First-principles data

According to MACE-MPA-0+D3(BJ) (machine-learned potential), AlIn3GeO8 in No. 8 has a lowest optical phonon at the zone centre (negative if imaginary) of 48.14 cm⁻¹.

According to r2SCAN+D3(BJ), K2CdGeS4 in No. 5 has a lowest optical phonon at the zone centre (negative if imaginary) of 61.47 cm⁻¹, a mean electronic relative permittivity of 4.264 and a long-wavelength refractive index (mean over directions) of 2.065.

According to DFT-PBEsol, W2MoRu in Fm-3m (on the lattice of Nb2MoRu) has a lowest optical phonon at the zone centre (negative if imaginary) of -72.77 cm⁻¹.

At the vdW-DF-C09 level, tetragonal CHN in I4mm shows a lowest optical phonon at the zone centre (negative if imaginary) of 258.7 cm⁻¹.

At the DFT-PBEsol level, FePt2Ni in No. 123 shows a lowest optical phonon at the zone centre (negative if imaginary) of 103.3 cm⁻¹.

At the PET-OMat-S (machine-learned potential) level, Au5Al in No. 189 shows a lowest optical phonon at the zone centre (negative if imaginary) of 47.09 cm⁻¹.

According to DFT (r2SCAN), NbAu5 in No. 65 (-2.4% uniaxial strain along [001]) has a lowest optical phonon at the zone centre (negative if imaginary) of 50.25 cm⁻¹.

At the DFT-PBEsol level, YNb2Ni2 in No. 139 shows a lowest optical phonon at the zone centre (negative if imaginary) of -115.9 cm⁻¹.

At the hybrid DFT (HSE06) level, Li2CdI4 in I-42m shows a lowest optical phonon at the zone centre (negative if imaginary) of 37.61 cm⁻¹.

According to DFT-PBEsol, Mg7Sn in No. 225 has a lowest optical phonon at the zone centre (negative if imaginary) of 90.49 cm⁻¹, an electron-phonon coupling constant λ of 0.409 and an electrons' mean free path at 300 K of 12.04 nm.

At the DFT (LDA) level, nickel disilicide (NiSi2) in No. 225 (+3.6% biaxial strain in the (111) plane, other dimensions held) shows a lowest optical phonon at the zone centre (negative if imaginary) of 256.6 cm⁻¹.

At the DFT-PBEsol level, Y2S2Te in No. 164 shows a lowest optical phonon at the zone centre (negative if imaginary) of 89.72 cm⁻¹, a mean electronic relative permittivity of 8.267 and a long-wavelength refractive index (mean over directions) of 2.875.

According to PET-OMat-S (machine-learned potential), LaAg3Si in No. 107 has a lowest optical phonon at the zone centre (negative if imaginary) of 58.24 cm⁻¹.

According to rVV10, Sn2PtS3Se3 in No. 156 (-1.2% uniaxial strain along [0001]) has a lowest optical phonon at the zone centre (negative if imaginary) of 24.18 cm⁻¹.

At the PET-OMat-S (machine-learned potential) level, zirconium monotelluride (ZrTe) in No. 187 shows a lowest optical phonon at the zone centre (negative if imaginary) of 203.7 cm⁻¹.

At the MACE-MPA-0 (machine-learned potential) level, In2ZnGeN4 in No. 6 shows a lowest optical phonon at the zone centre (negative if imaginary) of 76.14 cm⁻¹.

According to DFT-PBEsol, β-magnesium silver antimonide (+2.25% biaxial strain in the (100) plane, other dimensions held) has a lowest optical phonon at the zone centre (negative if imaginary) of 34.20 cm⁻¹.

At the DFT (r2SCAN) level, Sc3AlSi2 in No. 71 (+1.12% shear strain between [100] and [010]) shows a lowest optical phonon at the zone centre (negative if imaginary) of 154.6 cm⁻¹.

At the DFT-PBEsol level, Ca2Ge3O8 in No. 12 shows a lowest optical phonon at the zone centre (negative if imaginary) of 138.0 cm⁻¹, a mean electronic relative permittivity of 3.687 and a long-wavelength refractive index (mean over directions) of 1.920.

According to DFT-PBEsol, VW2C2N in No. 38 has a lowest optical phonon at the zone centre (negative if imaginary) of 206.6 cm⁻¹, an electron-phonon coupling constant λ of 0.102 and an electrons' mean free path at 300 K of 25.86 nm.

At the DFT-PBEsol level, HfSc3Ta4Ga4 in No. 107 shows a lowest optical phonon at the zone centre (negative if imaginary) of 51.87 cm⁻¹.

According to DFT (r2SCAN), FrNa2AsS4 in No. 121 (+2.25% biaxial strain in the (100) plane, other dimensions held) has a lowest optical phonon at the zone centre (negative if imaginary) of 44.08 cm⁻¹, a mean electronic relative permittivity of 3.469 and a long-wavelength refractive index (mean over directions) of 1.863.

At the DFT (LDA) level, YCuIn5 in No. 123 shows a lowest optical phonon at the zone centre (negative if imaginary) of 64.62 cm⁻¹.

According to PET-OMat-S (machine-learned potential), Lu2NiZnSi2 in No. 25 has a lowest optical phonon at the zone centre (negative if imaginary) of 80.61 cm⁻¹.